second transition state (TS2) of Zn–Te bond oxidation by H2O2 in water, Zn(OH)(H2O)2–TeH ZnTe model cluster, 3 further explicit waters, etchant at 1 mol/L, multistep oxidation; at this point: Te-O forms, Zn-Te breaks, O-O breaks and H transfer by ωB97M-V/SMD//B3LYP-D4 (remark: probably too high, as this functional overestimates saddles with a long O-O bond) => WBI of the Zn–Te bond to the leaving group 0.23, IAO charge on the central Zn atom 1.50 e, partial charge on the leaving tellurium from intrinsic atomic orbital analysis -0.52 e